* Ba2SnZrO6 in P4/mmm: SevenNet-0 (machine-learned potential) (remark: without LO-TO splitting) highest zone-center phonon frequency 669 cm⁻¹
* Mg<sub>2</sub>Zn<sub>3</sub>O<sub>5</sub> in Imm2: MACE-MPA-0 (machine-learned potential) (remark: without LO-TO splitting) highest zone-center phonon frequency 550 cm⁻¹